Q: What does r2SCAN-D4//ωB97X-D3(BJ) give for gaseous NbI2 (name: niobium diiodide) (remark: the doublet is spin-contaminated, so the true gap may differ much)?
A: The ΔEel(quartet → doublet) is 0.53 eV.

Task: estimate the PBE0-D3(BJ)//ωB97X-D3(BJ) result for gaseous TaF2 (name: tantalum difluoride) (remark: the doublet is spin-contaminated, so the true gap may differ much; a ground state's spin is unsure).
Answer: ΔEel(quartet → doublet) 0.23 eV

Q: What does r2SCAN-D4//ωB97X-D3(BJ) give for gaseous Co(acac)2 (name: bis(acetylacetonato)cobalt)?
A: The ΔEel(quartet → doublet) is 0.19 eV.

Task: estimate the PBE0-D3(BJ)//ωB97X-D3(BJ) result for gaseous RhI3⁻ (quartet, anion of: rhodium triiodide) (remark: a ground state's spin is unsure).
Answer: ΔEel(quartet → doublet) 0.13 eV

Task: estimate the r2SCAN-D4//ωB97X-D3(BJ) result for gaseous RhBr⁺ (quartet, cation of: rhodium monobromide) (remark: the doublet is spin-contaminated, so the true gap may differ much).
Answer: ΔEel(quartet → doublet) 0.35 eV

Task: estimate the PBE0-D3(BJ)//ωB97X-D3(BJ) result for gaseous Ge2⁺ (quartet, cation of: digermanium) (remark: the doublet is spin-contaminated, so the true gap may differ much).
Answer: ΔEel(quartet → doublet) 0.30 eV

Task: estimate the B2GP-PLYP-D3(BJ)//ωB97X-D3(BJ) result for gaseous Ti(NEt2) (name: (diethylamido)titanium) (remark: the doublet is spin-contaminated, so the true gap may differ much; a ground state's spin is unsure; an electronic state is unsure).
Answer: ΔEel(quartet → doublet) 0.31 eV

Q: What does B2GP-PLYP-D3(BJ)//ωB97X-D3(BJ) give for gaseous WOS⁻ (quartet, anion of: oxosulfidotungsten) (remark: the doublet is spin-contaminated, so the true gap may differ much)?
A: The ΔEel(quartet → doublet) is 0.12 eV.